We ran DFT (PBEsol) on a neutral vacant zirconium site in ordered Zr0.5Ti0.5O2 (P2/c) (cell size N_atoms = 36) and found that its cell spin magnetic moment is 0.000 Bohr magnetons.